Simulation summary

| Compound | System | Theory | Remark | Result |
|---|---|---|---|---|
| splitting of the Ge–H bond in GeH(GeH$_{3}$)$_{2}$–H (a cluster mimicking Ge) by molecular water under aqueous conditions | direct pathway with no adduct intermediate, in pure water, 6 extra water molecules treated explicitly | LC-ωPBE-D3(BJ)/SMD//B3LYP-D4 | this method missed its lab check; the change with temperature is unreliable; ωB97M-V's barriers for Ge and SiGe are far above those from measured etch rates | base-10 logarithm of the per-bond Eyring rate (s⁻¹) in neat water at 80 °C -16.7; base-10 logarithm of the per-bond Eyring rate (s⁻¹) in neat water at 160 °C -12.8 |
| aqueous cleavage of the Sn-O bond of Sn(CH3)(OH)2-OSn(OH)2CH3 (a cluster model of a tin-oxo resist) by OH⁻ | 1 M etchant, +3 explicit H2O, hydrolytic cleavage | PBE0-D3(BJ)/SMD//B3LYP-D4 | this method missed its lab check; the change with temperature is unreliable; rough, as its top isn't a saddle; the metal has fewer neighbors than in many solids, so may react far more easily than its film; the metal may hold too few waters; ωB97M-V's barriers on metals are below measured ones; forms with a further bridge, which can be much lower, were left out | log10 of the Eyring rate constant per bond (s⁻¹) at 80 °C and 1 M etchant 8.9 |
| Ge–H bond oxidation in Ge(GeH$_{3}$)$_{3}$-H (germanium cluster model) by aqueous peracetic acid (PAA) | one-step oxidation pathway at c$_{etchant}$ = 1 M, model with 3 additional explicit H₂O | ωB97M-V/C-PCM//B3LYP-D4 | this method missed its lab check; the change with temperature is unreliable; B3LYP-D4 and ωB97M-V disagree, so the saddle may be misplaced; probably too high, as this functional overestimates saddles with a long O-O bond; ωB97M-V's barriers for Ge and SiGe are far above those from measured etch rates | log10 of the Eyring rate constant per bond (s⁻¹) at 80 °C and 1 M etchant -8.8 |
| aqueous oxidation of the Si-Si bond of Si(OH)-Si under the dimer of a nine-atom cage cut from Si(100) and capped with H (a cluster model of silicon) by H2O2 | 3 extra explicit H2O, [etchant] = 1 M, multistep oxidation pathway | ωB97M-V/C-PCM//B3LYP-D4 | this method missed its lab check; the change with temperature is unreliable | log10 of the Eyring rate constant per bond (s⁻¹) at 80 °C and 1 M etchant -3.4 |
| Si–N bond cleavage by HF together with H$_{3}$O⁺ in the silicon nitride cluster model Si(NH$_{2}$)$_{3}$-NHSi(NH$_{2}$)$_{3}$ in aqueous solution | extra explicit H2O: 3, etchant: 1 mol/L, preassociated, mechanism: associative | ωB97M-V/C-PCM//B3LYP-D4 | this method missed its lab check; the change with temperature is unreliable; probably overstates the barrier, as another protonated group would leave first; ωB97M-V's Si-N barriers are far below those from measured etch rates | log10 of the pseudo-first-order Eyring rate constant per bond in s⁻¹ at 80 °C and 1 mol/L preassociated etchant 3.8 |
| OH⁻-induced splitting of the Si–N bond of the water-solvated silicon nitride cluster Si(NH$_{2}$)(OH)$_{2}$-N(SiH$_{3}$)$_{2}$ | 3 additional explicit water molecules, 1 M etchant, associative mechanism | PBE0-D3(BJ)/SMD//B3LYP-D4 | this method missed its lab check; the change with temperature is unreliable; ωB97M-V's Si-N barriers are far below those from measured etch rates | log10 of the Eyring rate constant per bond (s⁻¹) at 80 °C and 1 M etchant 4.4 |
| aqueous cleavage of the Si-O bond of SiF3-OH by OH⁻ | 3 additional explicit water molecules, 1 M etchant, associative mechanism | r2SCAN-D4/SMD//B3LYP-D4 | this method missed its lab check; the change with temperature is unreliable | log10 of the Eyring rate constant per bond (s⁻¹) at 80 °C and 1 M etchant 4.6 |
| aqueous-phase B–F bond cleavage in [B(OH)$_{2}$F-F]⁻ by H2O with assistance from HF | 3 more waters included explicitly, 1 mol dm⁻³ etchant, proceeds dissociatively | DLPNO-CCSD(T)/CBS//B3LYP-D4 plus ωB97M-V/SMD solvation | this method missed its lab check; the change with temperature is unreliable | log10 of the Eyring rate constant per bond (s⁻¹) at 80 °C and 1 M etchant 0.9 |
| Si–Si backbond rupture by HF$_{2}$⁻ in an aqueous medium at a Si(111) site modeled as a SiH-Si corner of a Si10 cage with H termination | 3 additional explicit water molecules, 1 M etchant, associative mechanism | r2SCAN-D4/SMD//B3LYP-D4 | this method missed its lab check; the change with temperature is unreliable; a lower path may exist | log10 of the Eyring rate constant per bond (s⁻¹) at 80 °C and 1 M etchant -6.1 |
| the aqueous cleavage of the Si-O bond of Si(NHSiH3)2(OH)-OSiH3 (a cluster model of silicon oxynitride) by water (helped by H3PO4) | 3 further explicit waters, etchant at 1 mol/L, associative path | LC-ωPBE-D3(BJ)/SMD//B3LYP-D4 | this method missed its lab check; the change with temperature is unreliable | log10 of the Eyring rate constant per bond (s⁻¹) at 80 °C and 1 M etchant 1.4; log10 of the Eyring rate constant per bond (s⁻¹) at 160 °C and 1 M etchant 1.5 |
| the aqueous oxidation of the Si-H bond of Si(OSiH3)2(SiH3)-H (a cluster model of silicon's native oxide) by H2O2 | 3 further explicit waters, etchant at 1 mol/L, multistep oxidation | LC-ωPBE-D3(BJ)/SMD//B3LYP-D4 | this method missed its lab check; the change with temperature is unreliable | log10 of the Eyring rate constant per bond (s⁻¹) at 80 °C and 1 M etchant -8.4 |
| aqueous cleavage of the Si-N bond of Si(SiH3)2(NH2)-NHSiH3 (a cluster model of silicon-rich nitride) by acid hydrolysis with H3O⁺ | 3 additional explicit water molecules, 1 M etchant, associative mechanism | ωB97M-V/C-PCM//B3LYP-D4 | this method missed its lab check; the change with temperature is unreliable; ωB97M-V's Si-N barriers are far below those from measured etch rates | log10 of the Eyring rate constant per bond (s⁻¹) at 80 °C and 1 M etchant 6.8; log10 of the Eyring rate constant per bond (s⁻¹) at 160 °C and 1 M etchant 6.5 |